amorphous InGaZnO4 (cooled at 3 K/ps), O atom (bonded to 2 In and 1 Ga at 1.83 to 2.23 Å), defect-free, quenched sample 5
functional: r2SCAN with semicore states
remark: such values missed their lab check; a learned potential made the glass
quadrupole coupling C_Q of ¹⁷O: 5.31 MHz

one Zn atom on a free-standing graphene membrane from which one C atom has been removed
functional: RPBE on r2SCAN+rVV10 geometries
remark: not checked against measurements
barrier to pass through the sheet from where it lands: 1.99 eV

CH2 adsorbed on the CH3-precovered Al-terminated RuAl(100) surface (5.6 CH3/nm²), slab cell with a surface area of 1.07 nm²
functional: r2SCAN+rVV10//rev-vdW-DF2
remark: the same calculation in rev-vdW-DF2 missed its lab check on clean surfaces
formation energy (against CH4(g) and H2(g)): 1.65 eV
change in adsorption energy from the clean surface (positive if weaker): 0.31 eV

an isolated pair of neutral Ar and Cd atoms, lowest electronic state found, head-on collision, by centre-of-mass energy
functional: scalar-relativistic CCSD(T)
remark: not checked against measurements
distance of closest approach (at 1000 eV): 0.584 Å
distance of closest approach (at 3000 eV): 0.3951 Å

CH3CH2CH2CH2* on Al-terminated θ-CuAl2(001)
functional: rev-vdW-DF2
shortest bond from adsorbate C to surface Al: 2.03 Å
longest C-C bond length within the adsorbate: 1.53 Å

adsorption system of SF4 on hydroxylated ZrO2(-111) (monoclinic phase), 4.5 bridging OH nm^-2, coverage 0.75 per nm², reacted: split into SF3 (on O and Zr) and F (on Zr), 1 S-F bond opened
functional: ωB97M-V//r2SCAN+rVV10
remark: not checked against measurements; other products may be lower
reactive adsorption energy from the gas (negative if exothermic): -1.41 eV

Cu adatom on Ni(111)
functional: RPBE
distance to the nearest Ni atom (at the easiest hop's saddle): 2.35 Å
height above the clean surface's outermost atom (at the easiest hop's saddle): 1.91 Å
Bader charge (at the easiest hop's saddle): 0.08 e
magnitude of its Hirshfeld spin moment (at the easiest hop's saddle): 0.04 μB

polar orthorhombic (Pca21) ZrO2 with Ge on 6.25% of the cation sites, (001) film at -2% biaxial strain, one quasi-random Zr30Ge2O64 cell, single domain, axis 1 the long one and 3 along the polarization as counted from fluorite
functional: DFT-LDA
remark: not checked against measurements
elastic constant C11: 425 GPa
elastic constant C22: 392 GPa
elastic constant C33: 415 GPa
elastic constant C23: 151 GPa
elastic constant C13: 141 GPa
elastic constant C12: 195 GPa

Ti5Si3 (space group P63/mcm), jump of one host Ti atom into a neighboring Ti vacancy, 2.56 Å jump with fractional vector 0, 0, 0.5, from the 4d Ti site to an equivalent one
functional: RPBE
remark: not checked against measurements; not relaxed in its magnetic state
energy barrier: 1.50 eV

Si0.5Ge0.5(100)-(2×1) with one H per dimer atom, after substituting I for 0.8 H per nm², removal of one surface atom as GeI(g), 1.23 nm² slab cell
functional: HSE06//r2SCAN+rVV10
remark: not checked against measurements; an upper bound; one random arrangement of the alloy
removal energy (at the easiest site found, with any ligands taken from the surface): 5.10 eV

gas-phase reaction BiMe2(SMe) → BiMe2 + SMe
functional: a collision-limit estimate on ωB97M-V//PBE0-D3(BJ)
remark: not checked against measurements
log10 of an upper bound on the high-pressure rate constant in s⁻¹ (200 °C): -5.9
log10 of an upper bound on the high-pressure rate constant in s⁻¹ (300 °C): -1.7
log10 of an upper bound on the high-pressure rate constant in s⁻¹ (400 °C): 1.3

breakdown of SiFCH3 already adsorbed on molybdenum (110) into CH3* and SiF*
functional: RPBE//rev-vdW-DF2
remark: not checked against measurements
reaction energy (each species adsorbed separately): -0.66 eV

bare monoclinic HfO2(-111), ordered monolayer of the thiol C11H24S (R-SH → RS* + H*, R = undecyl, H* on a surface anion)
functional: r2SCAN+rVV10 on rev-vdW-DF2 geometries
remark: not checked against measurements; a small difference, which magnifies errors; at one density or more, protons moved, so the layer isn't quite the equation's product
reaction energy per added molecule (on going from 2.29 to 4.58 per nm², negative if favourable): -1.7 eV

Si3N4, recoiling N atom, β-Si3N4 structure, on a threefold axis, bonded to 3 Si, 182-atom cell at 0 K, kicked along [-0.73 0.22 0.51 1], 40° from pointing at a bonded neighbour, on a line that passes 0.4 Å from the Si atom 4.3 Å ahead
functional: r2SCAN molecular dynamics
farthest excursion of the struck atom (after a recoil of 29.7 eV): 2.86 Å
farthest excursion of the struck atom (after a recoil of 32.6 eV): 3.57 Å
farthest excursion of the struck atom (after a recoil of 35.7 eV): 4.72 Å

an isolated pair of neutral H and Ba atoms, lowest electronic state found, relative to the separate atoms
functional: scalar-relativistic PBE0
remark: not checked against measurements
interaction energy (0.25 Å apart): 745.0 eV
interaction energy (0.3 Å apart): 502.0 eV
interaction energy (0.35 Å apart): 352.2 eV
interaction energy (0.4 Å apart): 256.9 eV
interaction energy (0.45 Å apart): 193.6 eV
interaction energy (0.5 Å apart): 149.5 eV

diamond cubic silicon (space group Fd-3m), nearest-neighbor C(Si)–N(i) pair, charge +1, Cs symmetry, local vibrational mode: the 4th highest of 5
functional: r2SCAN meta-GGA
harmonic wavenumber: 581 cm-1
harmonic wavenumber (¹⁵N in place of ¹⁴N at the defect's N): 580 cm-1
harmonic wavenumber (¹³C in place of ¹²C at the defect's C): 565 cm-1